DFT results

Crystal & Space group & System & Theory & Result \\
\hline
CdZnTe₂ & P3m1 & (11-20) surface, 9.0 Å film & PBE & ⟨d_NN⟩ 2.676 Å; slab thickness between the outermost nuclei 7.456 Å; minimum interatomic distance 2.600 Å \\
ZrSi₃O₈ & Cmmm & - & SevenNet-l3i5+D3(BJ) (machine-learned potential) & enthalpy of formation -2.70 eV per atom \\